Crystal  Space group  System  Theory  Remark  Result
BaCu2SnS4 (barium copper tin sulfide)  C2, monoclinic  mobile electrons  r2SCAN + spin-orbit coupling  -  Seebeck coefficient at 600 K and a carrier concentration of 1e+18 cm⁻³ -452 μV K⁻¹; Seebeck coefficient at 600 K and a carrier concentration of 1e+19 cm⁻³ -259 μV K⁻¹; Seebeck coefficient at 600 K and a carrier concentration of 1e+20 cm⁻³ -100 μV K⁻¹; Seebeck coefficient at 600 K and a carrier concentration of 1e+21 cm⁻³ -42 μV K⁻¹
calcium bismuth sulfide CaBi4S7  Cm, monoclinic  mobile electrons  r2SCAN + spin-orbit coupling  The undoped crystal's own electrons and holes change the coefficient by 10 μV/K or more up to 10¹⁸ per cm³ at 900 K, and the second set's often at heavier doping and lower temperature too. Those values hang on the gap, and on giving electrons and holes the same relaxation time. r2SCAN usually makes a gap too narrow. HSE06 gives these bands a gap of 1.00 eV  Seebeck coefficient at 600 K and a carrier concentration of 1e+18 cm⁻³ -481 μV K⁻¹; Seebeck coefficient at 600 K and a carrier concentration of 1e+19 cm⁻³ -286 μV K⁻¹; Seebeck coefficient at 600 K and a carrier concentration of 1e+20 cm⁻³ -106 μV K⁻¹
CdSnSbAs  Cc, monoclinic  mobile electrons  r2SCAN + spin-orbit coupling  The undoped crystal's own electrons and holes change the coefficient by 10 μV/K or more up to 10¹⁸ per cm³ at 300 K, up to 10¹⁸ at 600 K and up to 10¹⁹ at 900 K, and the second set's often at heavier doping and lower temperature too. Those values hang on the gap, and on giving electrons and holes the same relaxation time. r2SCAN usually makes a gap too narrow. HSE06 gives these bands a gap of 0.09 eV  Seebeck coefficient at 600 K and a carrier concentration of 1e+18 cm⁻³ -74 μV K⁻¹; Seebeck coefficient at 600 K and a carrier concentration of 1e+19 cm⁻³ -77 μV K⁻¹
potassium lithium oxide KLiO  Cmce, orthorhombic  holes  r2SCAN + spin-orbit coupling  -  Seebeck coefficient at 600 K and a carrier concentration of 1e+18 cm⁻³ 863 μV K⁻¹; Seebeck coefficient at 600 K and a carrier concentration of 1e+19 cm⁻³ 664 μV K⁻¹; Seebeck coefficient at 600 K and a carrier concentration of 1e+20 cm⁻³ 466 μV K⁻¹; Seebeck coefficient at 600 K and a carrier concentration of 1e+21 cm⁻³ 266 μV K⁻¹
BaPtTeO6  P312, trigonal  holes  r2SCAN + spin-orbit coupling  The holes are so heavy that they may hop rather than move in bands, which the calculation assumes  Seebeck coefficient at 600 K and a carrier concentration of 1e+18 cm⁻³ 815 μV K⁻¹; Seebeck coefficient at 600 K and a carrier concentration of 1e+19 cm⁻³ 616 μV K⁻¹; Seebeck coefficient at 600 K and a carrier concentration of 1e+20 cm⁻³ 418 μV K⁻¹; Seebeck coefficient at 600 K and a carrier concentration of 1e+21 cm⁻³ 223 μV K⁻¹
BaC2S2O6F6 (barium trifluoromethanesulfonate)  C2/c, monoclinic  holes  HSE06 + spin-orbit coupling  The holes are so heavy that they may hop rather than move in bands, which the calculation assumes  Seebeck coefficient at 600 K and a carrier concentration of 1e+18 cm⁻³ 801 μV K⁻¹; Seebeck coefficient at 600 K and a carrier concentration of 1e+19 cm⁻³ 602 μV K⁻¹; Seebeck coefficient at 600 K and a carrier concentration of 1e+20 cm⁻³ 404 μV K⁻¹; Seebeck coefficient at 600 K and a carrier concentration of 1e+21 cm⁻³ 202 μV K⁻¹
cubic double perovskite PMW  -  mobile electrons  r2SCAN + spin-orbit coupling  -  Seebeck coefficient at 600 K and a carrier concentration of 1e+18 cm⁻³ -714 μV K⁻¹; Seebeck coefficient at 600 K and a carrier concentration of 1e+19 cm⁻³ -516 μV K⁻¹; Seebeck coefficient at 600 K and a carrier concentration of 1e+20 cm⁻³ -323 μV K⁻¹; Seebeck coefficient at 600 K and a carrier concentration of 1e+21 cm⁻³ -157 μV K⁻¹
La4N2Te2Se  C2/m  electrons  r2SCAN + spin-orbit coupling  The undoped crystal's own electrons and holes change the coefficient by 10 μV/K or more up to 10¹⁸ per cm³ at 900 K, and the second set's often at heavier doping and lower temperature too. Those values hang on the gap, and on giving electrons and holes the same relaxation time. r2SCAN usually makes a gap too narrow. HSE06 gives these bands a gap of 1.21 eV  Seebeck coefficient at 600 K and a carrier concentration of 1e+18 cm⁻³ -643 μV K⁻¹; Seebeck coefficient at 600 K and a carrier concentration of 1e+19 cm⁻³ -446 μV K⁻¹; Seebeck coefficient at 600 K and a carrier concentration of 1e+20 cm⁻³ -249 μV K⁻¹; Seebeck coefficient at 600 K and a carrier concentration of 1e+21 cm⁻³ -64 μV K⁻¹
LiB13C2  Imma, orthorhombic  holes  HSE06 + spin-orbit coupling  -  Seebeck coefficient at 600 K and a carrier concentration of 1e+18 cm⁻³ 631 μV K⁻¹; Seebeck coefficient at 600 K and a carrier concentration of 1e+19 cm⁻³ 434 μV K⁻¹; Seebeck coefficient at 600 K and a carrier concentration of 1e+20 cm⁻³ 245 μV K⁻¹; Seebeck coefficient at 600 K and a carrier concentration of 1e+21 cm⁻³ 131 μV K⁻¹
NaSbP2S6  P21  holes  HSE06 + spin-orbit coupling  -  Seebeck coefficient at 600 K and a carrier concentration of 1e+18 cm⁻³ 718 μV K⁻¹; Seebeck coefficient at 600 K and a carrier concentration of 1e+19 cm⁻³ 520 μV K⁻¹; Seebeck coefficient at 600 K and a carrier concentration of 1e+20 cm⁻³ 324 μV K⁻¹; Seebeck coefficient at 600 K and a carrier concentration of 1e+21 cm⁻³ 147 μV K⁻¹
α-Mg3Bi2  P-3m1  holes  r2SCAN + spin-orbit coupling  The undoped crystal's own electrons and holes change the coefficient by 10 μV/K or more up to 10²⁰ per cm³ at 300 K, up to 10²⁰ at 600 K and up to 10²⁰ at 900 K, and the second set's often at heavier doping and lower temperature too. Those values, of which some even have their sign reversed, hang on the overlap, and on giving electrons and holes the same relaxation time. r2SCAN can close a real gap. HSE06 gives these bands no gap  Seebeck coefficient at 600 K and a carrier concentration of 1e+18 cm⁻³ -76 μV K⁻¹; Seebeck coefficient at 600 K and a carrier concentration of 1e+19 cm⁻³ -74 μV K⁻¹; Seebeck coefficient at 600 K and a carrier concentration of 1e+20 cm⁻³ -37 μV K⁻¹; Seebeck coefficient at 600 K and a carrier concentration of 1e+21 cm⁻³ 47 μV K⁻¹
barium platinum sulfide BaPt2S4  P21/m, monoclinic  holes  r2SCAN + spin-orbit coupling  The undoped crystal's own electrons and holes change the coefficient by 10 μV/K or more up to 10¹⁸ per cm³ at 900 K, and the second set's often at heavier doping and lower temperature too. Those values hang on the gap, and on giving electrons and holes the same relaxation time. r2SCAN usually makes a gap too narrow. HSE06 gives these bands a gap of 2.12 eV  Seebeck coefficient at 600 K and a carrier concentration of 1e+18 cm⁻³ 745 μV K⁻¹; Seebeck coefficient at 600 K and a carrier concentration of 1e+19 cm⁻³ 546 μV K⁻¹; Seebeck coefficient at 600 K and a carrier concentration of 1e+20 cm⁻³ 348 μV K⁻¹; Seebeck coefficient at 600 K and a carrier concentration of 1e+21 cm⁻³ 152 μV K⁻¹
CuP3O8  C2/m, monoclinic  mobile electrons  r2SCAN + spin-orbit coupling  -  Seebeck coefficient at 600 K and a carrier concentration of 1e+18 cm⁻³ -533 μV K⁻¹; Seebeck coefficient at 600 K and a carrier concentration of 1e+19 cm⁻³ -337 μV K⁻¹; Seebeck coefficient at 600 K and a carrier concentration of 1e+20 cm⁻³ -156 μV K⁻¹; Seebeck coefficient at 600 K and a carrier concentration of 1e+21 cm⁻³ -66 μV K⁻¹
Dy2O2(SO4) (dysprosium oxysulfate)  C2/c, monoclinic  mobile electrons  HSE06  -  Seebeck coefficient at 600 K and a carrier concentration of 1e+18 cm⁻³ -606 μV K⁻¹; Seebeck coefficient at 600 K and a carrier concentration of 1e+19 cm⁻³ -408 μV K⁻¹; Seebeck coefficient at 600 K and a carrier concentration of 1e+20 cm⁻³ -219 μV K⁻¹; Seebeck coefficient at 600 K and a carrier concentration of 1e+21 cm⁻³ -67 μV K⁻¹
t-sodium tetrathiophosphate  -  mobile electrons  r2SCAN + spin-orbit coupling  -  Seebeck coefficient at 600 K and a carrier concentration of 1e+18 cm⁻³ -524 μV K⁻¹; Seebeck coefficient at 600 K and a carrier concentration of 1e+19 cm⁻³ -328 μV K⁻¹; Seebeck coefficient at 600 K and a carrier concentration of 1e+20 cm⁻³ -148 μV K⁻¹; Seebeck coefficient at 600 K and a carrier concentration of 1e+21 cm⁻³ -46 μV K⁻¹
MgHgSi2As4  I-4, tetragonal  mobile electrons  HSE06 + spin-orbit coupling  -  Seebeck coefficient at 600 K and a carrier concentration of 1e+18 cm⁻³ -373 μV K⁻¹; Seebeck coefficient at 600 K and a carrier concentration of 1e+19 cm⁻³ -210 μV K⁻¹; Seebeck coefficient at 600 K and a carrier concentration of 1e+20 cm⁻³ -107 μV K⁻¹